crystal & space group & system & method & remark & result \\
\hline
PdRb2AsP & No. 11 & - & HSE06 hybrid DFT & - & theoretical smallest direct gap 1.929 eV \\
Ga2AlCu3O6 & No. 12 & - & GGA-PBEsol & - & volume 10.6 Å³ per atom \\
Na3IF2 & No. 164 & - & B1WC & - & theoretical smallest direct gap 2.197 eV \\
InAgSr & No. 44 & - & r2SCAN+rVV10 & - & energy of formation -0.45 eV per atom \\
AuNi2Pt3 & No. 123 & at p = 10 GPa & HSE06 hybrid DFT & doubtful & volume 13.9 Å³ per atom \\
GaInNa2Se4 & No. 82 & - & GGA-PBEsol & - & longitudinal speed of sound in a polycrystal 3.008 km/s; transverse speed of sound in a polycrystal 1.386 km/s; elastic Debye temperature 153.1 K \\
Ta6As5P & No. 189 & - & MACE-MPA-0 (machine-learned potential) & without LO-TO splitting & top optical phonon 292 cm⁻¹ \\
Zn6AuPdIr4 & No. 139 & [001] axis strained uniaxially by +1% & PET-MAD-S 1.6 (machine-learned potential) & - & lowest optical phonon at the zone centre (negative if imaginary) 54.88 cm⁻¹ \\
InY5N6 & No. 10 & +2.4% biaxial strain parallel to (010) & r2SCAN meta-GGA & - & volume 14.9 Å³ per atom \\
SrBa5SSe3Te2 & No. 8 & - & vdW-DF-C09 & doubtful: it includes the strain energy of another functional's geometry & energy of mixing from Ba6SSe3Te2 and Sr6SSe3Te2 in the C2/m structure 1.955 meV/atom \\
AlTa2C & No. 166 & - & r2SCAN meta-GGA & - & resistivity times mean free path, ρλ (in the basal plane) 8.866 10⁻¹⁶ Ω m²; resistivity times mean free path, ρλ (along c) 9.754 10⁻¹⁶ Ω m² \\
RhRuZr4 & No. 123 & - & r2SCAN meta-GGA & - & lattice constant a 3.298 Å; lattice constant c 10.56 Å; density 8.221 g/cm³; mean distance to the nearest neighbour 2.839 Å; mean distance from Ru to its 8 nearest neighbours 2.833 Å \\
Ga2PdSc3 & No. 123 & - & PET-OMat-S (machine-learned potential) & - & shear modulus (Hill average) 34.77 GPa; Young's modulus (Hill average) 91.84 GPa; elastic constant C11 111.7 GPa; elastic constant C12 80.34 GPa; elastic constant C13 72.66 GPa; elastic constant C33 97.66 GPa \\
MoW3S3Se5 & No. 156 & at p = 3 GPa & r2SCAN+D3(BJ) & - & lowest optical phonon at the zone centre (negative if imaginary) 22.29 cm⁻¹ \\
Cu2AgAsSe4 & No. 121 & cell parameters taken from AgCu2AsS4 & r2SCAN meta-GGA & - & lowest optical phonon at the zone centre (negative if imaginary) -50.50 cm⁻¹ \\
PbZr2HfO8 & No. 121 & at p = 5 GPa & r2SCAN meta-GGA & - & lattice constant a 5.102 Å; lattice constant c 10.49 Å; density 8.468 g/cm³; mean distance to the nearest neighbour 2.074 Å; shortest distance from O to its first shell of neighbours 2.070 Å; longest distance from O to its first shell of neighbours 2.103 Å \\
GaCuC4P4 & No. 215 & - & r2SCAN+D3(BJ)-ATM & - & volume 29.0 Å³ per atom \\
ScYCO & No. 186 & - & MACE-MPA-0+D3(BJ) (machine-learned potential) & - & volume 15.3 Å³ per atom \\
MgC2 & No. 136 & +1% biaxial strain parallel to (001) & DFT-LDA & - & energy relative to the unstrained cell 1.603 meV/atom; mean in-plane stress, positive in tension 2.375 GPa \\
AlNaAsH & No. 186 & - & CAM-B3LYP & - & volume 18.7 Å³ per atom \\
Mg3Zn & No. 187 & - & HISS & - & lowest optical phonon at the zone centre (negative if imaginary) 85.26 cm⁻¹ \\
Ga4Mo2Ti5Hf & No. 12 & +1.6% biaxial strain parallel to (001) & GGA-PBEsol & - & lowest optical phonon at the zone centre (negative if imaginary) 84.21 cm⁻¹ \\
BeSr2N2 & No. 139 & - & PET-OMat-S (machine-learned potential) & - & volume 17.5 Å³ per atom \\
Nb3Al5 & Fmm2 & - & HSEsol & - & volume 16.4 Å³ per atom \\
MoHfSi2C4 & No. 156 & - & HSE03 & - & volume 12.3 Å³ per atom \\
Zr2Cu & No. 12 & at p = 7.5 GPa & HSE06 hybrid DFT & - & density of states within about 0.2 eV of the Fermi level 0.676 states/eV per atom \\
Ga2Sr3O6 & No. 139 & - & DFT-LDA & - & energy of formation -2.81 eV per atom \\
InLiAs & No. 164 & - & PET-OMat-S (machine-learned potential) & - & lowest optical phonon at the zone centre (negative if imaginary) 46.22 cm⁻¹ \\
Sn2WS2Se4 & No. 156 & - & r2SCAN+rVV10 & - & volume 23.4 Å³ per atom \\
Cs2Be2PAs & P-6m2 & - & vdW-DF-cx & - & volume 24.8 Å³ per atom \\
ZnMgSe2 & No. 160 & - & PBEsol+U & - & volume 23.8 Å³ per atom \\
AgPtTi4 & No. 123 & - & GGA-PBEsol & - & energy of formation -0.38 eV per atom \\